Computed values

MnFe8Pt in Cmmm | PBEsol+DMFT | calculated band gap: 0.0 eV
Au₂AsPO₈ in P4̄ | PBEsol | calculated band gap: 1.8 eV
Y3PdZn2Al3 in P-62m | r2SCAN | calculated band gap: 0.0 eV
Ti₂MnIn in P4/mmm | HSE06 | calculated band gap: 0.0 eV
LaRu₁₂ in I4/mmm, on the lattice of LaFe12 | HSE06 | calculated band gap: 0.0 eV
CaHfN₂ in R3̄m, P2/m order | r2SCANh | calculated band gap: 1.5 eV
PdNiIn₂Bi in P3m1 | HSE12s | calculated band gap: 0.0 eV
plutonium in Fddd, +3.6% biaxial strain in the (010) plane, other dimensions held | HISS (remark: doubtful: it relaxed to a cell whose proportions differ from the given one's by over 8%) | calculated band gap: 0.0 eV [expt.: unstrained Pu (γ, orthorhombic, Fddd): band gap 0 eV (metallic, no gap)]
RbMnAs in P4/nmm | rev-vdW-DF2 (remark: doubtful: this method may have relaxed the cell to another structure than the given one) | calculated band gap: 0.0 eV
HgCd4S3Se2 in Imm2 | LDA | calculated band gap: 0.4 eV
Cu2O in Pn-3m | DD-r2SCANH | calculated band gap: 1.8 eV [expt.: band gap 2.1 eV (cuprite)]
HfTi₃Sn₂ in P6̄m2 | LDA | calculated band gap: 0.0 eV
Ag₂SnSiTe₄ in P1, +1.5% uniaxial strain along [010] | r2SCANh | calculated band gap: 0.6 eV
MgBiSeS in R3m | HSE06 | calculated band gap: 0.0 eV
RhNiSi₃Ge in P2/m | HSE06 | calculated band gap: 0.0 eV
antimony(III) telluride in R3̄m, -0.75% biaxial strain in the (10-10) plane | rev-vdW-DF2 | calculated band gap: 0.0 eV [expt.: unstrained Sb2Te3 (tetradymite, R-3m): band gap 0.3 eV (298 K)]
Au₅Al₃ in P4/mmm | HSE06 | calculated band gap: 0.0 eV
Sn2Pt2S6TeSe in P1 | HSE06+D3(BJ) | calculated band gap: 0.9 eV
CoPd₅ in P6̄m2, +1.6% biaxial strain in the (0001) plane | PBEsol | calculated band gap: 0.0 eV
CdIn₂SnAs₃P in Cm, Cm order with 50% unlike pairs | HSE06 | calculated band gap: 0.3 eV
In3Al5Sb7As in R3m, on the lattice of Ga3Al5Sb7As | mBEEF | calculated band gap: 0.2 eV
AsAl₄B₃N₈ in P3m1 | evGW@r2SCAN | calculated band gap: 2.7 eV
AuIn₂SnBi in P3m1 | HSE12s | calculated band gap: 0.0 eV
KAlSe2 in I4/mcm, +2.4% biaxial strain in the (001) plane | revTPSS | calculated band gap: 3.1 eV